Computed values

We ran DFT (LDA) on SrAlGeH (P3m1) and found that its harmonic mean of the directional hole effective masses is 0.454 m_e, its Hill shear modulus is 44.58 GPa, its Young's modulus (Voigt–Reuss–Hill average) is 105.9 GPa, its second-order elastic constant C$_{11}$ is 154.1 GPa and its second-order elastic constant C$_{12}$ is 42.23 GPa.

We ran DFT-PBE on AsFeO3 (R3m) (+2.25% shear strain between [1-100] and [0001]) and found that its harmonic mean of the directional hole effective masses is 1.400 m_e, its largest local spin magnetic moment μ$_{spin}$ is 3.759 μB, its energy relative to the unstrained structure is 0.188 meV/atom and its shear component of the stress tensor is 0.191 GPa.

We ran PBE+D3(BJ) on Li$_{2}$H$_{2}$OSe (No. 6) (remark: doubtful) and found that its harmonic mean of the directional hole effective masses is 0.601 m_e.

When an ultrathin sheet of Bi$_{2}$ZnTe$_{4}$ (in-plane strain: +3.6%, biaxial) is calculated with DFT (LDA) (remark: doubtful), the harmonic mean of the directional hole effective masses is 0.358 m_e.

We ran DFT-PBEsol on CsNaSeO4 (P-3m1) (remark: doubtful) and found that its harmonic mean of the directional hole effective masses is 4.403 m_e.

When W4S7Se (P3m1) (at 2 GPa) is calculated with GFN1-xTB (tight binding), the harmonic mean of the directional hole effective masses is 0.669 m_e.

We ran AM05 on Zn$_{3}$Mg$_{2}$O$_{5}$ (No. 8) (ε$_{biax}$ = -1.5% in the (001) plane) (remark: doubtful) and found that its harmonic mean of the directional hole effective masses is 0.751 m_e.

When InGa3P4 (Cm) (+2.4% biaxial strain in the (100) plane) is calculated with DFT-PBEsol, the harmonic mean of the directional hole effective masses is 0.215 m_e, the energy relative to the unstrained structure is 12.43 meV/atom and the avg. in-plane stress (+ = tension) is 3.870 GPa.